Simulation summary

Ga2Mg3Zn7 in R-3m, #166 was studied in r2SCAN, where its distance between nearest zinc atoms equals 2.54 Å, its shortest Zn–Ga bond length equals 2.64 Å, its shortest Mg–Zn bond length equals 2.96 Å and its shortest Mg–Ga bond length equals 3.01 Å.